Calculated properties

transition-state theory on r²SCAN+rVV10 gives the reaction O-Ta(NMe2)4* + H2S → O-Ta(NMe2)3(SH)* + HNMe2 (co-reactant's ligand exchange; following O-H* + Ta(NMe2)5 → O-Ta(NMe2)4* + HNMe2; the grafted Ta is bonded to one O of the surface) on (101) face of α-cristobalite (SiO2) bearing 4.9 single silanols (≡Si–OH) per square nanometre (1.63 nm² cell) (remark: this method missed its lab check on barriers; a lower path may exist) a log10 of the pseudo-first-order rate constant (s⁻¹) for reaction of a free site with the gas at 1 Torr and 300 °C of 4.7, a log10 of the pseudo-first-order rate constant (s⁻¹) for reaction of a free site with the gas at 1 Torr and 400 °C of 4.3, a base-10 logarithm of the forward reaction rate constant (s⁻¹) from the adsorbed complex at 100 °C of 10.8, a base-10 logarithm of the forward reaction rate constant (s⁻¹) from the adsorbed complex at 200 °C of 10.9, a base-10 logarithm of the forward reaction rate constant (s⁻¹) from the adsorbed complex at 300 °C of 11.0 and a base-10 logarithm of the forward reaction rate constant (s⁻¹) from the adsorbed complex at 400 °C of 11.0.